crystal; symmetry; system; functional; remark; result
SrAgScSe3; P21/m; holes; r²SCAN + spin-orbit coupling; The undoped crystal's own electrons and holes change the coefficient by 10 μV/K or more up to 10¹⁸ per cm³ at 900 K, and the second set's often at heavier doping and lower temperature too. Those values hang on the gap, and on giving electrons and holes the same relaxation time. r2SCAN usually makes a gap too narrow. HSE06 gives these bands a gap of 1.40 eV; "S (300 K, doping 1e+18 cm⁻³) 473 μV/K; S (300 K, doping 1e+19 cm⁻³) 280 μV/K; S (300 K, doping 1e+20 cm⁻³) 118 μV/K; S (300 K, doping 1e+21 cm⁻³) 17 μV/K"
YAgGe; F-43m; -; r2SCAN; without LO-TO splitting; ω_max(Γ) 177 cm⁻¹